DFT results

According to DD-PBE0 on HSE06 geometries, Sb<sub>N</sub> in wurtzite AlN (charge -1, spin 1/2, about Cs symmetry, nucleus: N with 4 Al at 1.84 to 1.90 Å, 3.22 Å from the atom with the most spin) has a ¹⁴N Fermi contact hyperfine constant of 31.9 MHz, a dipolar hyperfine coupling T of ¹⁴N (A∥ = A<sub>iso</sub> + 2T) of 2.07 MHz, a C<sub>Q</sub>(¹⁴N) of -0.32 MHz and a net unpaired spin inside the atomic Voronoi polyhedron of 0.059 electrons.